Simulation summary

We ran r²SCANh on TiSTe [I212121] and found that its cell volume per atom is 31.5 Å³ per atom. We ran r²SCAN+SOC on cubic LiMnAu2 [Fm-3m, #225] and found that its magnetic moment per atom is 1.09 Bohr magnetons per atom. When triclinic BeZnSiGeAs4 [P1, #1] is calculated with GLLB-SC, the electron effective mass is 0.34 m_0. When Rb2K2AuBr2Cl [P2/m] (+2.4% biaxial strain in the (001) plane) is calculated with LDA, the cell volume per atom is 33.6 Å³ per atom. We ran HSE12s on cubic Co2AgS4 [Fd-3m, #227] and found that its calculated electronic band gap is 0.00 eV. When MnCoPd2Cu8 [I4mm] (on the lattice of MnCoPd2Ni8) is calculated with r²SCAN, the electronic density of states near the Fermi level (within about 0.4 eV) is 0.400 states/eV per atom, the spin polarization near EF is -25.33 % and the largest local magnetic moment (spin contribution) is 3.767 μB. When Ba2OTe [P4/nmm] is calculated with PBEsol, the optical absorption threshold at 10 per micron is 2.711 eV, the reflectance at 589 nm is 22.48 %, the real part of the complex refractive index at 589 nm is 2.796, the absorption index k at 589 nm is 0.137, the real part of the complex refractive index at 193 nm is 1.698 and the absorption index k at 193 nm is 1.935. We ran r²SCAN+rVV10 on SnAt2 [R-3m] and found that its electron effective mass is 0.20 m_0.